Simulation summary

crystal, space group, method, volume [A^3/atom]
triclinic Nb₂TaLiO₈, P1̄, PBEsol, 11.4
orthorhombic ordered CdSe₀.₄Te₀.₆, Imm2, HSE06, 32.7